Simulation summary

We ran PBE+D3(BJ) on monoclinic In6Se5S (Cm, no. 8) and found that its mean electron mass is 0.08 m_e.